{"formula": "a bilayer of HfSSe (S-Hf-Se from the bottom) on HfSe2 in AbC AcB stacking", "case": "sites lettered from the bottom, anions in capitals, strained to a common lattice", "xc": "rev-vdW-DF2", "remark": "not checked against measurements", "potential step ΔV (upper minus lower vacuum) [mV]": 28.2, "interlayer shear phonon frequency with the layers treated as rigid [cm-1]": 11.8, "out-of-plane rigid-layer mode frequency [cm-1]": 27.5}
{"formula": "bilayer of GaSe-type GaInS2 (S-Ga-In-S from the bottom) on SnS2 midway between AbC AbbA and AbC BccB stacking", "case": "stacking written from the bottom layer up, anion sites capitalized, lattice mismatch fully accommodated by strain", "xc": "HSE06-D3(BJ) on r2SCAN+rVV10 geometries", "remark": "not checked against measurements", "potential step ΔV (upper minus lower vacuum) [mV]": -436.6}
{"formula": "bilayer of SnSSe (Se-Sn-S from the bottom) on GaSe in AbbA AbC stacking", "case": "stacking written from the bottom layer up, anion sites capitalized, lattice mismatch fully accommodated by strain", "xc": "optB86b-vdW", "remark": "not checked against measurements", "potential step ΔV (upper minus lower vacuum) [mV]": -404.1}
{"formula": "SnS2-supported HfSSe layer (S-Hf-Se upward) in AbC CaB registry", "case": "stacking written from the bottom layer up, anion sites capitalized, lattice mismatch fully accommodated by strain", "xc": "optB86b-vdW", "remark": "not checked against measurements", "potential step ΔV (upper minus lower vacuum) [mV]": -90.5}